First-principles data

Task: estimate the DFT (PBEsol) result for Ag at the (20-21)[1-210] symmetric tilt grain boundary in hcp Ru (1.39 solute atoms per nm²) (remark: the same calculation in r2SCAN missed its lab check).
Answer: segregation energy at the most stable site, relative to the most stable site in bulk Ru (negative = bound) -0.97 eV